| compound | symmetry | case | theory | remark | result |
|---|---|---|---|---|---|
| amorphous In-Ga-Zn-O (In:Ga:Zn = 5:1:3) | - | In atom (neighbours O at 2.09, 2.18, 2.27, 2.28 and 2.38 Å; H at 1.79 Å; nearest metal Zn at 2.95 Å; 1.79 Å from the defect) at an O vacancy with one H 3.0 Å away (charge -1; as H on metal; the missing O was bonded to 1 Ga and 2 Zn; the metals nearest to the vacant site are Ga at 1.6 Å, Zn at 1.7 Å, Zn at 2.0 Å, Zn at 3.0 Å and Zn at 3.2 Å) | r2SCAN ΔSCF | not checked against measurements; a learned potential made the glass; it may ionize in a larger cell; metals trap two of the electrons, and in HSE06 such forms are almost never as stable as charge +1; without the cell's charged background, about 0.2 eV higher per unit of positive charge | indium 3d core-level binding energy minus its mean value in the film without defects -0.44 eV |
| Si-H bond oxidation by H2O2 in aqueous solution (Si cluster model Si(SiH3)3-H) | - | 3 further explicit waters, etchant at 1 mol/L, an alternative to the lowest path found, multistep oxidation | ωB97M-V/C-PCM//B3LYP-D4 | this method missed its lab check | Δ‡G at 25 °C (greatest increase from the reactants or any preceding local minimum) 154.8 kJ/mol |
| the reaction Ir(hfac)(CO)2(g) + NH3(g) → Ir(s) + 2 CF3CHO(g) + HCN(g) + 2 CO(g) + 1/2 H2(g) | - | hfac: hexafluoroacetylacetonate | rev-vdW-DF2 | this method missed its lab check, putting depositions too far uphill | ΔE_rxn (electronic) 4.14 eV; Gibbs free energy of reaction at 200 °C and 1 bar partial pressure of each gas 0.94 eV; Gibbs free energy of reaction at 300 °C and 1 bar partial pressure of each gas 0.36 eV; Gibbs free energy of reaction at 400 °C and 1 bar partial pressure of each gas -0.22 eV |
| gas-phase reaction In(iPr-amd) + H2O → In(OH) + HiPr-amd | - | iPr-amd: N,N'-diisopropylacetamidinato | transition-state theory on CCSD(T)//PBE0-D3(BJ) | not checked against measurements; the saddle lies below the separated products; the reactants first form a complex; the barrier from the reactants' complex may be much higher | log10 of the reaction frequency per molecule (s⁻¹) in 100 Pa of co-reactant at 400 °C 2.9 |
| gaseous Cr(C6H6) | - | name: (benzene)chromium | B2GP-PLYP-D3(BJ)//ωB97X-D3(BJ) | not checked against measurements; spin-contaminated | vertical EA -0.11 eV |
| amorphous SiO2 with 2.1 OSiMe3 and 2.1 OH per nm² | - | etch step (*O)3Si(OH) + HF(g) + NH3(g) → (*O)2SiF(OH) + *OH + NH3(g) (HF breaking the Si-O back bond, with NH3 as the proton's relay), at the Si that starts bonded to O at 1.60, O at 1.61, O at 1.62 and O at 1.65 Å, whose 1.61 Å bond breaks, 1.45 nm² cell | r2SCAN+rVV10 | one patch of a glass that a learned potential made; one site of one small amorphous model | E_HOMO (slab, before reaction, vs. vacuum) -7.00 eV; lowest unoccupied orbital energy of the initial slab on the absolute vacuum scale -1.40 eV; vacuum-referenced energy of the slab's highest occupied state after reaction and desorption of any volatile product -6.95 eV; E_LUMO of the reacted slab (E_vac = 0, any gas product removed) -1.31 eV |
| Si(100)-(2×1), with one H on each dimer atom | - | etch step H2O2(g) → H2O (near the surface, with no covalent bond to it) + O (on the site's neighbour Si and a further Si), with the surface's Si-Si parted (the first reaction of H2O2 near the Si-Si back bond of (*Si)2(*SiH)SiH; biaxially strained by +2%), 1.23 nm² cell | transition-state theory on r2SCAN+rVV10 | this method missed its lab check on barriers; another bond may react more easily | log10(r/s⁻¹) for barrier crossing per vacant site from the gas at 1 Torr and 25 °C -3.9; log10(r/s⁻¹) for barrier crossing per vacant site from the gas at 1 Torr and 250 °C -1.3; log10(r/s⁻¹) for barrier crossing per vacant site from the gas at 1 Torr and 600 °C 0.4; log10(k/s⁻¹) for barrier crossing from the adsorbed state at 25 °C 1.1; log10(k/s⁻¹) for barrier crossing from the adsorbed state at 250 °C 5.6; log10(k/s⁻¹) for barrier crossing from the adsorbed state at 600 °C 8.0 |
| Si2CN4 | Aea2 | rhodium replacing silicon | DD-RSH-CAM | a charge may not be stable; the carriers may be the host's own; a further charge may be stable | minimum stable charge q_min -5 e |
| dissociation of adsorbed (CH3)2NNH2 into adsorbed N(CH3)2 and NH2 on Mo(110) with 1.7 ethylbenzene (PhEt) molecules per nm² already adsorbed | - | 1.75 nm² cell, PhEt: ethylbenzene | harmonic transition-state theory on RPBE//rev-vdW-DF2 | the search may have missed a lower arrangement of the layer; any barrier to entering the layer is left out; may be too fast, as any rise to the separated fragments isn't counted | decadic logarithm of the reactive sticking coefficient at 300 °C in the absence of blocking by the layer -9.7 |
| amorphous gallium zinc oxide (Ga:Zn = 2:1 in atomic ratio) with interstitial hydrogen | - | - | HSE06 (relaxed in HSE06) + transition-state theory with r2SCAN prefactors | a learned potential made the glass; the activation energy is too high, to judge by measurements | σ_Ea of the defect diffusion coefficient over samples, charge +1, 100 to 400 °C 0.14 eV |
| bare tetragonal SrTiO3(001), TiO2-ended | - | ordered monolayer of the thiol C4H10S (R-SH → RS* + H*, R = butyl, H* on a surface anion) | r2SCAN+rVV10 on rev-vdW-DF2 geometries | not checked against measurements; a small difference, which magnifies errors; at one density or more, protons moved, so the layer isn't quite the equation's product | ΔE_rxn per additional molecule for a coverage change from 3.30 to 4.95 nm⁻² (exothermic if negative) -1.4 eV |
| 4H-SiC | P63mc | Sc on Si's site next to interstitial O, 4H polytype, charge -3, Cs symmetry | HSE06 at r2SCAN's lattice | - | average distance between the defect O atom and 3 neighboring Si atoms 1.772 Å |
| aqueous cleavage of the Si-P bond of SiH2(OH)-PH2 (a cluster model of phosphorus-doped silicon) by F⁻ with NH4⁺ | - | 3 further explicit waters, etchant at 1 mol/L, its parts already together, associative path | r2SCAN-D4/SMD//B3LYP-D4 | this method missed its lab check; in ωB97M-V/SMD it lies below a neighboring minimum, so is no barrier from that side | free energy of the H-transfer transition state TS3 relative to the isolated reactants at 25 °C 17.2 kJ/mol |
| freestanding (100)-oriented HfO2 thin film 6 cation layers thick, cut from the ferroelectric orthorhombic Pca2_1 phase | - | polar axis c, 1×2 cell, bare, doped with 2 Dy for Hf and 1 O vacancy per 51 Å² cell, dopants in the outermost cation layer | LDA on r2SCAN+rVV10 geometries | not checked against measurements; the doped film is only metastable | solution energy per Dy, taking up bixbyite Dy2O3 and giving off monoclinic HfO2 -0.099 eV per Dy; change in E_vac(dopant side) − E_vac(far side) due to doping -1.01 eV |
| O vacancy with added 2 H near the interface of SiO2 on Si(001) (model 2) | - | 0.2 Å into the amorphous SiO2 from interface 1 | HISS | one site in one model; not checked against measurements | passivation energy E_pass vs. molecular H2 (E_F = E_v + E_g/2 of Si, exothermic if negative) -1.39 eV |
| As-on-Si substitutional center near the interface of SiO2 with the polar basal planes of 4H-SiC | - | 2.5 Å into the amorphous SiO2 from interface 2, the C face, (000-1), of 4H-SiC against SiO2, at a site bonded to 1 C + 3 O | hybrid DFT (HSE06) | one site in one model; shallow levels aren't counted; its depth differs with its charge | stable charge state in the p-type limit (E_F at the top of the 4H-SiC valence band) 1 e; defect charge state with the Fermi level at the conduction band edge of 4H-SiC -1 e |
| amorphous In-Ga-Zn-O (In:Ga:Zn = 2:1:3) | - | O atom (bonded to 1 Ga and 3 Zn; 3.04 Å from the defect) at an O vacancy (charge 0; the missing O was bonded to 2 In, 1 Ga and 1 Zn; nearest metals In at 2.3 Å, In at 2.4 Å, Zn at 2.5 Å, Ga at 3.0 Å and Zn at 3.2 Å) | DFT (r2SCAN) | not checked against measurements; a learned potential made the glass; with the core hole its sign may differ | initial-state chemical shift of the O 1s binding energy from its mean in the defect-free film 0.40 eV; O 1s BE shift (initial state only, same atom, defective minus pristine) 0.27 eV |
| short-circuited TiC(110)/wurtzite AlN(0001)/TiC(110) capacitor | - | 8 cation planes thick, rock-salt TiC strained to fit the film, single domain | PBEsol on r2SCAN+rVV10 geometries | the same calculation in r2SCAN+rVV10 missed its lab check; an electrode reconstructed; an interface reacted; includes any change in the interface's bonding | n-type Schottky barrier for P away from the electrode relative to P toward it 0.39 eV |
| unmodified aluminum (111) | - | ordered monolayer of the carboxylic acid C9H18O2 (R-COOH → RCOO* + ½ H2, R = octyl) | optB88-vdW on rev-vdW-DF2 geometries | not checked against measurements; a thicker slab binds a little more weakly; a small difference, which magnifies errors | ΔE_rxn per additional molecule for a coverage change from 3.63 to 4.15 nm⁻² (exothermic if negative) -2.8 eV; ΔE_rxn per additional molecule for a coverage change from 4.15 to 4.84 nm⁻² (exothermic if negative) -2.5 eV |
| isolated Cu adatom on Pt(111) under 3% biaxial tensile strain | - | - | RPBE | the same calculation in r2SCAN+rVV10 missed its lab check on metal adatoms; the program warned about an electronic state | adatom binding energy relative to the free atom (negative = bound) -2.907 eV |
| hydroxylated (0001) slab of hexagonal La2O3 (OH coverage: 10.0 nm⁻²) | - | C atom (in C2H3O2; bonded to 3 H and C) of the adsorbed product of the step OH* + AcOH → OAc* + H2O, coverage 0.83 per nm² | PBEsol ΔSCF on r2SCAN+rVV10 geometries | not checked against measurements; one of several forms of this termination; the surface is metastable, as it has a lower form; the product may have lower forms; a little less sure, as it converged slowly | ΔE_B(C 1s) relative to C coordinated by 3 H and one C in AcOH gas -1.88 eV |
| hydroxylated (111) surface of MgO with a bridging OH coverage of 13.1 nm⁻² | - | surface O atom (bonded to H and 2 Mg, and to Mo of the adsorbate; donating 2 H bonds to O; 0.5 Å above the adsorbate-free surface's top heavy atom) beside intact adsorbed MoO2Cl2, coverage 1.09 per nm² | HSE06 ΔSCF on r2SCAN+rVV10 geometries | its lab check passed, but had no case like this; a bond of the surface opens | binding energy E_b of the oxygen 1s level with respect to the vacuum level of the surface without adsorbates (calibrated to one measured line) 534.58 eV; ΔE_B(O 1s) relative to the substrate line 2.49 eV |
| RhAl | Pm-3m | Mg on Al's site, rich limits set by the pure elements or spontaneous vacancies, ignoring other compounds | RPBE on r2SCAN geometries | not checked against measurements | heat of solution of bulk magnesium at the Rh-rich limit -1.37 eV; heat of solution of bulk magnesium at the Al-rich limit 0.22 eV |
| monoclinic HfO2 | P2_1/c | oxygen vacancy next to a hydrogen interstitial, on the O site with 4 Hf neighbours at a mean 2.20 Å, net spin 1 μB at charge 0 and 0 μB at charge -1, in a metastable form at charge 0 | hybrid DFT (HSE06) | one charge is never the lowest (negative U); one vibration describes it poorly; the host also self-traps holes; such values missed their lab check | emission FWHM at 0 K for hole capture in charge state -1 0.48 eV |
| Mg on the Al site at the CSL interface between Al-terminated θ-CuAl2(001) and TiN(001) | - | substituting for Al 1.0 Å from the interface plane, one solute atom per 0.72 nm², matched at 1:4 surface cells, rotated by 0°, TiN strained by 0.3% and 0.3% | DFT (r2SCAN) | not checked against measurements; an idealized interface, with no sites tried inside the TiN | impurity segregation energy with respect to a substitutional lattice site in bulk CuAl2 (negative if bound) -0.06 eV |
| the reaction Rh(CH2CHCHCH2)(Cp)* → Rh(cyclo[CCHCHCHCH])(CH2CHCHCH2)* + H* on Rh(111) precovered with 5.7 NH per nm² | - | 1.57 nm² cell | optB88-vdW//rev-vdW-DF2 | the same calculation in rev-vdW-DF2 missed its lab check on clean surfaces' barriers; an adsorbate's ring lies on the surface, and has nearly left its metal; an adsorbed state may be short-lived | intrinsic activation energy of the surface step, from the adsorbed reactant 0.53 eV |
| cubic Y2O3 | Ia-3 | silicon replacing yttrium next to an oxygen vacancy, charge 0, spin 1/2, on the Y site with 6 O at a mean 2.28 Å, about C1 symmetry, nucleus: Y with 5 O at 2.14 to 2.36 Å, 3.83 Å from the atom with the most spin | hybrid DFT (HSE06) | this charge is never the stable one; the isotropic part lacks core polarization | ⁸⁹Y hyperfine A-tensor eigenvalue of smallest magnitude -9.28 MHz; ⁸⁹Y HFC principal value (middle in magnitude) -9.41 MHz; largest-magnitude principal value of the ⁸⁹Y hyperfine tensor -13.4 MHz |
| Ti(N(CH3)2)2Cl2 adsorbed on Al-terminated γ-TiAl(110) precovered with 17.5 Al per nm² | - | 1.37 nm² cell | rev-vdW-DF2 | - | net adsorbate charge (Bader partitioning of the electron density) -1.74 e; change in work function due to adsorption -0.60 eV; highest harmonic vibrational frequency of the adsorbate 3028 1/cm |
| aqueous Al(OH)F(H2O)-NHAl(OH)2(H2O) + HF2⁻ reaction (Al–N cleavage, AlN cluster model) | - | 3 further explicit waters, etchant at 1 mol/L, a path on which the metal first binds the new group | ωB97M-V/SMD//B3LYP-D4 | this method missed its lab check; no saddle was found, so a constrained structure stands in for it; includes the metal's uptake of water; the metal may hold too few waters; forms with a further bridge, which can be much lower, were left out | relative electronic energy of TS3 (Al-N scission, separated reactants set to zero) -102.4 kJ/mol |
| BP (F-43m) with Sn on 3.12% of the B sites (1.3×10²¹ cm⁻³) | - | periodic array of neutral dopants, at the undoped r2SCAN lattice, no spin-orbit coupling | DFT (r2SCAN) | the same calculation in HSE06 missed its lab check | calculated doping-induced change in the separation of the host-like conduction and valence band edges -0.143 eV |
| cleavage of SiH2I2* into SiH2I* + I* on a CoSi2(111) slab terminated by Si and pre-covered by 3.6 CO per nm² | - | 1.12 nm² cell | RPBE//rev-vdW-DF2 | not checked against measurements | reaction energy for separately adsorbed reactants and products -0.26 eV |
| Ti-for-Ni substitution at the (011) twin boundary of MnP-structure NiSi | - | 1.51 solute atoms per nm² | DFT (r2SCAN) | - | minimum Ti-Si distance 2.47 Å; minimum Ti-Ni distance 2.60 Å; QTAIM (Bader) atomic charge of the Ti solute 1.31 e; change in grain boundary normal expansion with respect to the clean boundary 0.09 Å |